Computed values

amorphous HfO2 on amorphous SiO2, interstitial H (charge +1; 2.3 Å into the amorphous SiO2 from the interface; nearest its centre are H at 0.0 Å, O at 1.0 Å and Si at 2.3 Å) in a stack | PBEsol on HSE06 geometries (remark: atoms' shifts narrowly missed their lab check; one small model of the interface; includes a wider rearrangement of the stack; atoms move off their sites) | defect-induced initial-state O 1s CLS of a single atom at 1.0 Å from the centre of the defect 0.76 eV | defect-induced initial-state Si 2p CLS of a single atom at 2.3 Å from the centre of the defect 0.41 eV | defect-induced initial-state O 1s CLS of a single atom at 2.3 Å from the centre of the defect 0.30 eV | defect-induced initial-state O 1s CLS of a single atom at 2.6 Å from the centre of the defect 0.41 eV | defect-induced initial-state O 1s CLS of a single atom at 2.7 Å from the centre of the defect 0.55 eV | defect-induced initial-state Hf 4f CLS of a single atom at 2.8 Å from the centre of the defect 0.19 eV
HfO2 on Si(001) with an interfacial SiO2 layer, Si dangling bond (backed by three Si) (charge -1; 0.2 Å into the Si from the Si/SiO2 interface at the channel's upper face; nearest its centre are Si at 0.0 Å, Si at 2.4 Å and Si at 2.4 Å) in a stack | PBEsol on HSE06 geometries (remark: atoms' shifts narrowly missed their lab check; one small model of the interface) | defect-induced initial-state O 1s CLS of a single atom at 4.4 Å from the centre of the defect -0.21 eV
a-HfO2/a-SiO2 between TiN(001) electrodes with 1.7 extra O atoms per nm², interstitial H (2.3 Å into the amorphous SiO2 from the electrode's outer plane; nearest its centre are H at 0.0 Å, O at 1.0 Å and O at 1.9 Å) in a stack | PBEsol on r2SCAN geometries (remark: atoms' shifts narrowly missed their lab check; one small model of the interface) | defect-induced initial-state O 1s CLS of a single atom at 2.7 Å from the centre of the defect 0.09 eV | defect-induced initial-state Si 2p CLS of a single atom at 2.8 Å from the centre of the defect 0.08 eV | defect-induced initial-state N 1s CLS of a single atom at 3.0 Å from the centre of the defect 0.06 eV | defect-induced initial-state Ti 2p CLS of a single atom at 3.0 Å from the centre of the defect -0.02 eV | defect-induced initial-state O 1s CLS of a single atom at 3.1 Å from the centre of the defect 0.05 eV | defect-induced initial-state O 1s CLS of a single atom at 3.2 Å from the centre of the defect 0.30 eV
amorphous HfO2 between Ru(0001) electrodes, O vacancy (3.3 Å into the amorphous HfO2 from the electrode's outer plane; nearest its centre are O at 2.2 Å, Hf at 2.3 Å and O at 2.4 Å) in a stack | PBEsol on r2SCAN geometries (remark: atoms' shifts narrowly missed their lab check; one small model of the interface; the stack has a lower, rebuilt form) | defect-induced initial-state O 1s CLS of a single atom at 2.2 Å from the centre of the defect 0.49 eV | defect-induced initial-state Hf 4f CLS of a single atom at 2.3 Å from the centre of the defect 0.13 eV | defect-induced initial-state O 1s CLS of a single atom at 2.4 Å from the centre of the defect 0.16 eV | defect-induced initial-state Hf 4f CLS of a single atom at 2.4 Å from the centre of the defect 0.06 eV | defect-induced initial-state Hf 4f CLS of a single atom at 2.6 Å from the centre of the defect 0.01 eV | defect-induced initial-state O 1s CLS of a single atom at 3.0 Å from the centre of the defect 0.18 eV
amorphous HfO2 film with TiN(001) top and bottom electrodes and 5.2 × 10¹⁴ cm⁻² of extra oxygen, Si on Ti's site (0.9 Å outside the electrode's outer plane; nearest its centre are Si at 0.0 Å, O at 1.7 Å and O at 1.7 Å) in a stack | PBEsol on r2SCAN geometries (remark: atoms' shifts narrowly missed their lab check; one small model of the interface; the stack has a lower, rebuilt form; includes a wider rearrangement of the stack; atoms move off their sites) | initial-state O 1s core-level shift (CLS) in binding energy due to the defect for a single atom at 1.7 Å from its centre (lower in value of 2 inequivalent sites there) 0.19 eV | defect-induced O 1s XPS binding energy shift in the initial-state approximation for the one atom of the higher-valued of 2 types located 1.7 Å from the center of the defect 0.46 eV | defect-induced initial-state N 1s CLS of a single atom at 1.7 Å from the centre of the defect -0.53 eV | defect-induced initial-state N 1s CLS of a single atom at 1.8 Å from the centre of the defect -0.39 eV | defect-induced initial-state Hf 4f CLS of a single atom at 3.0 Å from the centre of the defect 0.53 eV | mean initial-state Ti 2p core-level shift (CLS) in binding energy due to the defect for 2 atoms at 3.3 Å from its centre (lower in value of 2 inequivalent sets there) -0.03 eV
SiO2 film on the Si(001) substrate, Si dangling bond (backed by three O) with added SH (charge 0; 3.3 Å into the amorphous SiO2 from the interface; nearest its centre are S at 0.8 Å, H at 1.2 Å and Si at 1.5 Å) in a stack | PBEsol on HSE06 geometries (remark: atoms' shifts narrowly missed their lab check; one small model of the interface) | defect-induced initial-state O 1s CLS of a single atom at 3.7 Å from the centre of the defect -0.01 eV | defect-induced initial-state Si 2p CLS of a single atom at 3.8 Å from the centre of the defect 0.08 eV | initial-state O 1s core-level shift (CLS) in binding energy due to the defect for a single atom at 3.9 Å from its centre (lower in value of 2 inequivalent sites there) 0.03 eV | defect-induced O 1s XPS binding energy shift in the initial-state approximation for the one atom of the higher-valued of 2 types located 3.9 Å from the center of the defect 0.11 eV | defect-induced initial-state O 1s CLS of a single atom at 4.0 Å from the centre of the defect 0.02 eV | initial-state Si 2p core-level shift (CLS) in binding energy due to the defect for a single atom at 4.0 Å from its centre (lower in value of 2 inequivalent sites there) 0.00 eV
SiO2 on the polar faces of 4H-SiC, interstitial C (charge +2; 1.9 Å into the amorphous SiO2 from the interface at the C face (000-1) of 4H-SiC; nearest its centre are C at 0.0 Å, O at 1.3 Å and O at 1.3 Å) in a stack | PBEsol on HSE06 geometries (remark: atoms' shifts narrowly missed their lab check; one small model of the interface) | defect-induced O 1s XPS binding energy shift in the initial-state approximation for the one atom of the higher-valued of 2 types located 3.5 Å from the center of the defect 1.37 eV | defect-induced initial-state Si 2p CLS of a single atom at 3.7 Å from the centre of the defect 1.34 eV | defect-induced initial-state Si 2p CLS of a single atom at 3.8 Å from the centre of the defect 0.83 eV
a-HfO2/ML-MoS2, O dangling bond (backed by one Hf) (charge +1; 2.4 Å into the amorphous HfO2 from the interface; nearest its centre are O at 0.0 Å, O at 1.4 Å and Hf at 2.0 Å) in a stack | PBEsol on HSE06+D3(BJ) geometries (remark: atoms' shifts narrowly missed their lab check; one small model of the interface; atoms move off their sites) | defect-induced O 1s XPS binding energy shift in the initial-state approximation for the one atom of the higher-valued of 2 types located 3.4 Å from the center of the defect 0.17 eV | defect-induced initial-state O 1s CLS of a single atom at 3.5 Å from the centre of the defect 0.03 eV | initial-state O 1s core-level shift (CLS) in binding energy due to the defect for a single atom at 3.6 Å from its centre (lower in value of 2 inequivalent sites there) 0.19 eV | defect-induced O 1s XPS binding energy shift in the initial-state approximation for the one atom of the higher-valued of 2 types located 3.6 Å from the center of the defect 0.34 eV